Q: What does DD-RSH-CAM give for La on the Al site (LaAl) in α-Al2O3 (R-3c) (remark: this charge state isn't settled)?
A: The distance from the La atom to its nearest neighbour, O (charge +4) is 2.17 Å and the displacement of the La atom from the lattice site (charge +4) is 0.66 Å.